Simulation summary

[r²SCAN+rVV10] (101) surface of α-cristobalite SiO2 with 4.9 Q³ silanols per nm², reaction O-GaMe2* + glycol → O-GaMe(OCH2CH2OH)* + CH4 (co-reactant's ligand exchange; following O-H* + GaMe3 → O-GaMe2* + CH4; the grafted Ga is bonded to one O and one OH of the surface), 1.63 nm² surface cell (remark: includes a rearrangement of the surface): ZPE correction to the pre-reaction adsorption energy = 0.02 eV
[transition-state theory on RPBE with PBEsol's prefactor] adsorbed Sb monomer at a type-B step (triangular microfacet) on Hf(0001) (remark: the same calculation in r2SCAN+rVV10 missed its lab check on barriers; the program warned about an electronic state; the prefactor is assumed, and may be tenfold off): frequency per pathway of exchange descent at the step edge at 25 °C = 2.6e+09 s⁻¹, frequency per pathway of exchange descent at the step edge at 100 °C = 9.5e+09 s⁻¹, frequency per pathway of exchange descent at the step edge at 250 °C = 4.2e+10 s⁻¹
[RPBE] O vacancy near the a-SiO2/monolayer-MoS2 interface, 4.5 Å into the amorphous SiO2 from interface 1, total charge 0, reaction: Si-Si + a free H atom → Si• + H-Si, or a bridge of H (remark: one path at one site in one model; may include a change elsewhere in the stack; not checked against measurements): final-state energy vs. neutral site plus a gas-phase H atom = -0.67 eV
[B3LYP-D4/C-PCM] TS3 for Si–O cleavage by H3PO4 in the SiO2 cluster model Si(OH)2F-OSiH3 in aqueous solution, 2 further explicit waters, etchant at 1 mol/L, associative path; at this point: Si-O breaks: Si–O(leaving group) distance = 2.150 Å, magnitude of the imaginary frequency ν‡ = 72 cm-1
[RPBE//rev-vdW-DF2] SiH2Cl adsorbed on Co/Si-terminated CoSi(100) precovered with 1.9 (Cp) per nm², 1.56 nm² cell (remark: the same calculation in rev-vdW-DF2 missed its lab check on clean surfaces): formation energy relative to SiH4(g), HCl(g) and H2(g) = -1.43 eV
[rev-vdW-DF2] bare rutile SnO2(110), ordered monolayer of the carboxylic acid C12H25NO2 (R-COOH → RCOO* + H*, R = 11-aminoundecyl, H* on a surface anion) (remark: this kind of calculation missed its lab check; sensitive to the slab's thickness; at one density or more, not every molecule is bonded to the surface; at one density or more, protons moved, so the layer isn't quite the equation's product): packing density with the lowest energy per molecule among 2.33, 3.11 and 4.66 = 2.33 molecules/nm²
[HSE06 on r²SCAN geometries] amorphous InGaZnO_x (In/Ga/Zn molar ratio 3/2/1), In atom (bonded to 6 O at 2.11 to 2.52 Å), quenched sample no. 3, free of defects (remark: such values missed their lab check, which had only other elements; a learned potential made the glass): ¹¹⁵In NQCC (C_Q) = 206 MHz
[spin-polarized r²SCAN+rVV10 on geometries relaxed without spin] orthorhombic (Pca2_1) ZrO2(001) ferroelectric capacitor with Ti-terminated TiN(111) electrodes at zero bias, 8 cation planes thick, rock-salt TiN strained to fit the film, abrupt single-domain model, polarization counted from cubic fluorite, polarized from bottom to top, with one O moved from the film's outermost layer into the electrode at the bottom interface, one per 80 Å², neutral cell (remark: the same calculation in r2SCAN+rVV10 missed its lab check; an electrode reconstructed; the defect may be spread over several sites): ΔE for O transfer (film → electrode) = 0.60 eV